MACE-MPA-0 (machine-learned potential) gives ordered Si1.5Ge0.5C [I-4m2, #119] a shear modulus (Hill average) of 65.55 GPa, a Young's modulus (Hill average) of 170.7 GPa, an elastic constant C11 of 243.8 GPa, an elastic constant C12 of 69.61 GPa, an elastic constant C13 of 111.0 GPa and an elastic constant C33 of 226.1 GPa.

PET-OMAD-S (machine-learned potential) predicts that the silver lithium sulfide AgLiS [F-43m, #216] has a shear modulus (Hill average) of 17.94 GPa, a Young's modulus (Hill average) of 48.57 GPa, an elastic constant C11 of 77.40 GPa, an elastic constant C12 of 44.15 GPa, an elastic constant C44 of 18.87 GPa and a Poisson's ratio (Hill average) of 0.353.

MACE-MPA-0 (machine-learned potential) predicts that Pb3HgSeTe3 [Amm2, #38] has a shear modulus (Hill average) of 12.23 GPa, a Young's modulus (Hill average) of 30.84 GPa, a Poisson's ratio (Hill average) of 0.261, a longitudinal speed of sound in a polycrystal of 2.225 km/s, a transverse speed of sound in a polycrystal of 1.265 km/s and an elastic Debye temperature of 128.2 K.

PET-OMat-S (machine-learned potential) gives Ti3Cu2Al [Pmmn] a shear modulus (Hill average) of 50.21 GPa, a Young's modulus (Hill average) of 131.6 GPa, a Poisson's ratio (Hill average) of 0.311, a longitudinal speed of sound in a polycrystal of 5.780 km/s, a transverse speed of sound in a polycrystal of 3.029 km/s and an elastic Debye temperature of 408.5 K.

SevenNet-0 (machine-learned potential) predicts that the tantalum niobium germanide Ta2NbGe6 [C222, #21] has a shear modulus (Hill average) of 57.88 GPa and a Young's modulus (Hill average) of 154.4 GPa.

PET-MAD-S 1.6 (machine-learned potential) gives the tantalum ruthenium nitride TaRuN [P4/nmm, #129] a shear modulus (Hill average) of 156.5 GPa, a Young's modulus (Hill average) of 392.0 GPa, an elastic constant C11 of 451.1 GPa, an elastic constant C12 of 243.6 GPa, an elastic constant C13 of 147.0 GPa and an elastic constant C33 of 416.5 GPa.

SevenNet-l3i5 (machine-learned potential) gives ordered PtGe0.5Si0.5 [P21/m, #11] a shear modulus (Hill average) of 28.46 GPa and a Young's modulus (Hill average) of 80.04 GPa.

SevenNet-l3i5 (machine-learned potential) gives La8O4SeS7 [Pm, #6] a shear modulus (Hill average) of 25.11 GPa, a Young's modulus (Hill average) of 65.52 GPa, a highest zone-centre vibration of the computed cell of 424.5 cm⁻¹, an energy of mixing from La2OS2 and La2OSe2 in the Pnma structure of -1.757 meV/atom, a Poisson's ratio (Hill average) of 0.305 and a longitudinal speed of sound in a polycrystal of 4.125 km/s.

PET-MAD-S 1.6 (machine-learned potential) predicts that NbSiC2 [R3m, #160] has a shear modulus (Hill average) of 96.51 GPa, a Young's modulus (Hill average) of 248.8 GPa, an elastic constant C11 of 347.6 GPa, an elastic constant C12 of 72.81 GPa, an elastic constant C13 of 138.9 GPa and an elastic constant C33 of 386.8 GPa.

PBE+D3(BJ) gives MgSn5O6 [Pmm2] a shear modulus (Hill average) of 22.54 GPa, a Young's modulus (Hill average) of 56.31 GPa and a Poisson's ratio (Hill average) of 0.249.

PET-OMat-S (machine-learned potential) predicts that GaAl5AsP5 [Cm, #8] has a shear modulus (Hill average) of 27.75 GPa, a Young's modulus (Hill average) of 74.61 GPa, a highest zone-centre vibration of the computed cell of 364.5 cm⁻¹ and an energy of mixing from GaAl5As6 and GaAl5P6 in the C2/m structure of 5.647 meV/atom.

MACE-MPA-0 (machine-learned potential) predicts that the cadmium mercury zinc sulfide Cd2HgZn2S5 [R3m, #160] has a shear modulus (Hill average) of 18.75 GPa, a Young's modulus (Hill average) of 50.50 GPa, an elastic constant C11 of 83.18 GPa, an elastic constant C12 of 38.37 GPa, an elastic constant C13 of 37.30 GPa and an elastic constant C33 of 103.7 GPa.

r²SCAN+D4 predicts that ordered Na0.25Li0.75H [Pm-3m, #221] has a shear modulus (Hill average) of 34.49 GPa, a Young's modulus (Hill average) of 76.10 GPa and an energy of mixing from LiH and NaH in the Fm-3m structure of 56.24 meV/atom.

SevenNet-l3i5 (machine-learned potential) predicts that La9Pd2Pt4 intermetallic [P1, #1] has a shear modulus (Hill average) of 5.79 GPa, a Young's modulus (Hill average) of 16.72 GPa, a highest zone-centre vibration of the computed cell of 116.5 cm⁻¹, an energy of mixing from La3Pt2 and La3Pd2 in the R-3 structure of -1.388 meV/atom, a Poisson's ratio (Hill average) of 0.444 and a longitudinal speed of sound in a polycrystal of 2.552 km/s.

MACE-MPA-0 (machine-learned potential) gives the scandium niobium oxide ScNbO4 [C2/c, #15] a shear modulus (Hill average) of 48.18 GPa, a Young's modulus (Hill average) of 129.9 GPa, a highest zone-centre vibration of the computed cell of 778.0 cm⁻¹, a Poisson's ratio (Hill average) of 0.347, a longitudinal speed of sound in a polycrystal of 6.504 km/s and a transverse speed of sound in a polycrystal of 3.144 km/s.

PET-OMat-S+D3(BJ) (machine-learned potential) gives the zirconium tin sulfide ZrSnS4 [P2/m, #10] a shear modulus (Hill average) of 22.75 GPa, a Young's modulus (Hill average) of 57.33 GPa and a Poisson's ratio (Hill average) of 0.260.

PET-OMat-S (machine-learned potential) gives BaCaW2O8 [I-4] a shear modulus (Hill average) of 24.19 GPa, a Young's modulus (Hill average) of 64.12 GPa, a highest zone-centre vibration of the computed cell of 867.6 cm⁻¹, an energy of mixing from CaWO4 and BaWO4 in the I41/a structure of 34.97 meV/atom, a Poisson's ratio (Hill average) of 0.325 and a longitudinal speed of sound in a polycrystal of 3.965 km/s.

PET-OMat-S (machine-learned potential) predicts that KLaAl8 intermetallic [C2/m, #12] has a shear modulus (Hill average) of 26.83 GPa and a Young's modulus (Hill average) of 69.34 GPa.

PET-MAD-S 1.6+D3(BJ) (machine-learned potential) gives ordered Mg0.5Zn0.5F2 [I41md, #109] a shear modulus (Hill average) of 50.84 GPa, a Young's modulus (Hill average) of 132.1 GPa, a highest zone-centre vibration of the computed cell of 533.2 cm⁻¹ and an energy of mixing from ZnF2 and MgF2 in the P42/mnm structure of 3.698 meV/atom.

SevenNet-0 (machine-learned potential) gives the tungsten molybdenum silicide W2MoSi6 [Immm, #71] a shear modulus (Hill average) of 61.08 GPa, a Young's modulus (Hill average) of 167.4 GPa, a Poisson's ratio (Hill average) of 0.371, a longitudinal speed of sound in a polycrystal of 5.904 km/s, a transverse speed of sound in a polycrystal of 2.677 km/s and an elastic Debye temperature of 375.7 K.

DFT-PBE predicts that Y2ZnSe4 [Fd-3m] has a shear modulus (Hill average) of 23.36 GPa, a Young's modulus (Hill average) of 61.42 GPa, an elastic constant C11 of 80.11 GPa, an elastic constant C12 of 42.82 GPa, an elastic constant C44 of 27.16 GPa and a Poisson's ratio (Hill average) of 0.315.

PET-OMat-S (machine-learned potential) gives Sn5Si3Ge2 [R3m] a shear modulus (Hill average) of 24.62 GPa, a Young's modulus (Hill average) of 62.56 GPa, an elastic constant C11 of 75.69 GPa, an elastic constant C12 of 25.85 GPa, an elastic constant C13 of 28.66 GPa and an elastic constant C33 of 94.01 GPa.

SevenNet-l3i5 (machine-learned potential) predicts that Co3Cu2 intermetallic [C2/m, #12] has a shear modulus (Hill average) of 77.89 GPa, a Young's modulus (Hill average) of 211.2 GPa, a Poisson's ratio (Hill average) of 0.356, a longitudinal speed of sound in a polycrystal of 6.169 km/s, a transverse speed of sound in a polycrystal of 2.918 km/s and an elastic Debye temperature of 439.1 K.

PET-OMat-S (machine-learned potential) predicts that the gallium scandium aluminum nitride GaSc2AlN4 [Pm, #6] has a shear modulus (Hill average) of 54.21 GPa, a Young's modulus (Hill average) of 145.0 GPa and a highest zone-centre vibration of the computed cell of 676.3 cm⁻¹.